Simulation summary

crystal	system	functional	remark	Ru 3d5/2 binding energy shift relative to the substrate peak [eV]	initial-state term of ΔEB(Ru 3d5/2) relative to the substrate line [eV]	final-state term of ΔEB(Ru 3d5/2) relative to the substrate peak [eV]
bare RuAl(110)	surface Ru atom (bonded to H, 6 Al and 4 Ru, and to C of the adsorbate; 0.1 Å above the adsorbate-free surface's top heavy atom; one of 2 alike) beside reacted Ru(EtCp)2 (split into C14H17Ru (on Al and Ru) and H (on Ru)), coverage 1.00 per nm²	r²SCAN ΔSCF on r²SCAN+rVV10 geometries	its lab check passed, but had no case like this; other products may be lower	0.19	0.27	-0.08